First-principles data

BaSe3 (P-421m) by r2SCAN meta-GGA => modulus of rigidity (G) 20 GPa, tensile modulus 51 GPa
MoMnOsGa (I-4m2, No. 119) by r2SCAN meta-GGA => modulus of rigidity (G) 44 GPa, tensile modulus 123 GPa
HfGeSe (P4/nmm, No. 129) by r2SCAN meta-GGA => modulus of rigidity (G) 78 GPa, tensile modulus 192 GPa
Eu3SbN (Pm-3m) by r2SCAN meta-GGA => modulus of rigidity (G) 40.2 GPa, tensile modulus 98 GPa
NaNbO3 (Pm-3m, No. 221) by GGA-PBE => modulus of rigidity (G) 103 GPa, tensile modulus 261 GPa
Mo2CrB6 (P6/mmm, No. 191) by r2SCAN meta-GGA => modulus of rigidity (G) 174.9 GPa, tensile modulus 434 GPa
Mg3Au (P63/mmc, No. 194) by GGA-PBE => modulus of rigidity (G) 29 GPa, tensile modulus 75 GPa
Cu2ZnTiSe4 (I-4, No. 82) by r2SCAN+rVV10 => modulus of rigidity (G) 19 GPa, tensile modulus 53 GPa
TbNi2Ga (Pmma, No. 51) by GGA-PBE => modulus of rigidity (G) 47.3 GPa, tensile modulus 122 GPa
Na2GaSb (Fm-3m, No. 225) by r2SCAN meta-GGA => modulus of rigidity (G) 23 GPa, tensile modulus 54 GPa
CsAgCdO2 (P2/c, No. 13) by r2SCAN+rVV10 => modulus of rigidity (G) 14 GPa, tensile modulus 37 GPa
GdMo6Se8 (R-3, No. 148) by r2SCAN meta-GGA => modulus of rigidity (G) 39 GPa, tensile modulus 100 GPa
LiGdPb (P63mc, No. 186) by r2SCAN meta-GGA => modulus of rigidity (G) 41.3 GPa, tensile modulus 98 GPa
KNa2CuO2 (I4mm, No. 107) by GGA-PBE => modulus of rigidity (G) 7.1 GPa, tensile modulus 20 GPa
HfZn3 (Pm-3m, No. 221) by r2SCAN meta-GGA => modulus of rigidity (G) 37 GPa
antiperovskite Gd3AlC by r2SCAN meta-GGA => modulus of rigidity (G) 58 GPa, tensile modulus 139 GPa
Rb3AlO3 (C2/m, No. 12) by r2SCAN+rVV10 => modulus of rigidity (G) 16 GPa, tensile modulus 42 GPa
YbCuP (P-62m, No. 189) by r2SCAN meta-GGA => modulus of rigidity (G) 47 GPa, tensile modulus 121 GPa
Gd2O2(CN2) (P-3m1) by GGA-PBE => modulus of rigidity (G) 30.4 GPa, tensile modulus 84 GPa
VMn (Pm-3m, No. 221), non-spin-polarized by r2SCAN meta-GGA => modulus of rigidity (G) 138 GPa, tensile modulus 353 GPa
Nb2B3 (Cmcm, No. 63) by GGA-PBE => modulus of rigidity (G) 211 GPa, tensile modulus 506 GPa
YCo2B2C (I4/mmm) by r2SCAN meta-GGA => modulus of rigidity (G) 86 GPa, tensile modulus 225 GPa
LuCuSe2 (P3m1, No. 156) by r2SCAN meta-GGA => modulus of rigidity (G) 32 GPa, tensile modulus 83 GPa
TiNiSi-type LaPtSn (Pnma, No. 62) by r2SCAN meta-GGA => modulus of rigidity (G) 37 GPa, tensile modulus 99 GPa
GdOs3B (P63/mmc, No. 194) by r2SCAN meta-GGA => modulus of rigidity (G) 63 GPa, tensile modulus 174 GPa
Ni3IrGe3Sb (Pm, No. 6) by r2SCAN meta-GGA => modulus of rigidity (G) 58 GPa, tensile modulus 153 GPa
Ni5Ga3 (Cmmm) by r2SCAN meta-GGA => modulus of rigidity (G) 74.9 GPa, tensile modulus 198 GPa
MgRh6As4 (P-6m2, No. 187) by r2SCAN meta-GGA => modulus of rigidity (G) 56 GPa, tensile modulus 154 GPa
Cs2HgSnTe4 (I-42m, No. 121) by r2SCAN+rVV10 => modulus of rigidity (G) 10.3 GPa, tensile modulus 26.2 GPa
LiSrLuTe3 (Cmcm, No. 63) by r2SCAN+rVV10 => modulus of rigidity (G) 16 GPa, tensile modulus 41 GPa
LiB6 (Fm-3m, No. 225) by GGA-PBE => modulus of rigidity (G) 185 GPa, tensile modulus 415 GPa
Mg2ScO2(BO3) (Pm, No. 6) by r2SCAN meta-GGA => modulus of rigidity (G) 83 GPa, tensile modulus 210 GPa